Calculated properties

With GGA-PBE, we obtain for cubic MnNiRhSn (space group F-43m, no. 216) a net magnetic moment of 1.09 μB per atom. Experimentally, MnNiRhSn (L2_1 Heusler, Fm-3m) has a saturation moment per atom of 1.01 μB.
With r²SCAN, we obtain for orthorhombic LiMgVO4 (space group Cmcm, no. 63) a net magnetic moment of 0.00 μB per atom.
With r2SCAN+U, we obtain for LiMn2(PO4)2 (space group C2) a net magnetic moment of 0.69 μB per atom.
With r2SCAN+U+rVV10, we obtain for CoSc7I12 (space group R-3) a net magnetic moment of 0.00 μB per atom.